Calculated properties

Formula  Space group  Case  Method  Remark  Isotropic ⁸⁹Y hyperfine coupling a [MHz]  Axial ⁸⁹Y hyperfine coupling b (A∥ = a + 2b) [MHz]
cubic Y2O3  Ia-3  Ca on Y's site next to N on O's site, charge +2, spin 1, on the Y site with 6 O at a mean 2.28 Å, about C1 symmetry, nucleus: Y with 5 O at 2.13 to 2.28 Å and 1 N at 2.67 Å, 2.67 Å from the atom with the most spin  PBEsol on HSE06 geometries  the isotropic part lacks core polarization  -3.03  -1.25